Calculated properties

DFT-PBEsol gives a neutral Va_Te center (site 2 of 4) in ordered Cd0.2Zn0.8Se0.2Te0.8 in Cm, No. 8 (30-atom cell) a mean radial displacement of the defect's first coordination shell (positive outward) of -0.418 Å and a max. displacement of host atoms of 0.710 Å.
DFT-r2SCAN gives a neutral S vacancy (site 4 of 4) in Y5S7 in C2/m (36-atom cell) a mean radial displacement of the defect's first coordination shell (positive outward) of 0.057 Å and a max. displacement of host atoms of 0.093 Å.
DFT-HSE06 predicts that a neutral Se_S center (site 3 of 4) in ordered ZnS0.5Se0.5 in Pm, No. 6 (32-atom cell) has a mean radial displacement of the defect's first coordination shell (positive outward) of 0.078 Å and a max. displacement of host atoms of 0.089 Å.
DFT-r2SCAN gives a neutral Va_Pd center (site 3 of 5) in WMnPd14 in P4/mmm, No. 123 (32-atom cell) a mean radial displacement of the defect's first coordination shell (positive outward) of -0.024 Å and a max. displacement of host atoms of 0.049 Å.
DFT-r2SCAN predicts that a neutral Mn_Bi center (site 2 of 2) in MnBi2GeS6 in R3, No. 146 (30-atom cell) (remark: not the ground state; doubtful: the cells may differ in a second way, such as a distortion that only some of them made, so their differences needn't come from the stated change) has a mean radial displacement of the defect's first coordination shell (positive outward) of -0.223 Å and a max. displacement of host atoms of 0.392 Å.
DFT-r2SCAN gives a neutral Ti_Al center in Ti6Al2N in P-3m1, No. 164 (27-atom cell) a mean radial displacement of the defect's first coordination shell (positive outward) of 0.001 Å and a max. displacement of host atoms of 0.032 Å.
DFT-r2SCAN predicts that a neutral Va_Pt center (site 1 of 4) in Sr3YPt8 in Cm, No. 8 (36-atom cell) has a mean radial displacement of the defect's first coordination shell (positive outward) of -0.013 Å and a max. displacement of host atoms of 0.164 Å.
DFT-HSE06 gives a neutral Va_O center (next to 3 Al and 1 Ti) in Al4TiGeO10 in Amm2, No. 38 (48-atom cell) a mean radial displacement of the defect's first coordination shell (positive outward) of -0.014 Å and a max. displacement of host atoms of 0.072 Å.
DFT-r2SCAN gives a neutral Pt-on-Cu antisite (site 2 of 3) in PtCu6 in R-3m (28-atom cell) a mean radial displacement of the defect's first coordination shell (positive outward) of 0.036 Å and a max. displacement of host atoms of 0.137 Å.
DFT-PBEsol gives a neutral V vacancy (site 2 of 2) in V3MnO8 in C2 (24-atom cell) (remark: not the ground state) a mean radial displacement of the defect's first coordination shell (positive outward) of 0.460 Å and a max. displacement of host atoms of 0.786 Å.
DFT-r2SCAN predicts that a neutral Va_Sr center (site 4 of 4) in ordered Ba0.375Sr0.625TiO3 in P4/mmm, No. 123 (40-atom cell) has a mean radial displacement of the defect's first coordination shell (positive outward) of 0.077 Å and a max. displacement of host atoms of 0.084 Å.
DFT-r2SCAN predicts that a neutral Va_Nb center (site 4 of 5) in Nb11Mo in C2/m, No. 12 (36-atom cell) (remark: doubtful: the result may have an error that comes from the set-up or the analysis) has a mean radial displacement of the defect's first coordination shell (positive outward) of -0.049 Å.
DFT-r2SCAN predicts that a neutral Cu vacancy (next to 12 Cu) in Cu7Zn in Fm-3m (32-atom cell) has a mean radial displacement of the defect's first coordination shell (positive outward) of -0.026 Å and a max. displacement of host atoms of 0.026 Å.
DFT-r2SCAN predicts that a neutral Fe vacancy in Hf2FeIr in P4/mmm (32-atom cell) has a mean radial displacement of the defect's first coordination shell (positive outward) of -0.023 Å and a max. displacement of host atoms of 0.023 Å.
DFT-r2SCAN predicts that a neutral Va_Ba center (6-fold site) in Ba3NiN2O in P4/mmm, No. 123 (28-atom cell) has a mean radial displacement of the defect's first coordination shell (positive outward) of 0.190 Å and a max. displacement of host atoms of 0.211 Å.
DFT-r2SCAN predicts that a neutral Va_Mo center in Zr2MoSi2 in P4/mbm, No. 127 (30-atom cell) has a mean radial displacement of the defect's first coordination shell (positive outward) of 0.047 Å and a max. displacement of host atoms of 0.079 Å.